Crystal & Symmetry & Functional & Remark & Result \\
\hline
MgInAs & R-3m & r2SCAN+rVV10 & - & CIELAB lightness L* 77; CIE a* -3; CIELAB b* 0.00; C* (CIELAB color) 3 \\
MgZr$_{2}$Zn & Cm & r2SCAN & - & volume-normalised absorption cross-section of a small spherical particle in water over 400–700 nm 15 μm²/μm³; volume-normalised absorption cross-section of a small spherical particle in water over 700–1350 nm 5.1 μm²/μm³ \\
C$_{24}$H$_{16}$Cd$_{2}$N$_{18}$ & P$\bar{1}$ & r2SCAN+rVV10 & - & C24 -1.6 GPa; C25 -0.9 GPa; C26 3.7 GPa; C34 -3.4 GPa; C35 -2.8 GPa; C36 -0.1 GPa \\
KIrF$_{5}$ & C2/c & r2SCAN & - & mean Bader atomic volume of potassium 19.4 Å³; mean Bader atomic volume of iridium 12.4 Å³; mean Bader atomic volume of fluorine 14.9 Å³ \\
Fe$_{2}$Ni$_{9}$Sb & P4/mmm & r2SCAN & - & d$_{NN}$(Fe–Ni) 2.47 Å; shortest Ni–Ni bond length 2.47 Å; d$_{NN}$(Ni–Sb) 2.54 Å \\
Ni5Si & Cm & r2SCAN & - & Ni 3d orbital occupancy per atom 8.9; DOS-weighted average of E − E$_{F}$ over occupied Ni 3d states -2.15 eV; Si 3p orbital occupancy per atom 3.1; DOS-weighted average of E − E$_{F}$ over occupied Si 3p states -5.47 eV \\
Sr$_{2}$Ag$_{5}$Zn$_{5}$ & Pmmm & r2SCAN & metallic, and in good metals electrons carry most of the heat & B/G ratio 2.52; longitudinal sound velocity 3.79 km/s; transverse speed of sound 1.93 km/s; Debye sound velocity v$_{D}$ 2.16 km/s; Debye temperature θ$_{D}$ 238 K; κ$_{min}$ 0.58 W m⁻¹ K⁻¹ \\
Sr5Zn2Bi5 & C2/m & r2SCAN+rVV10 & - & V/N 32.8 A^3/atom \\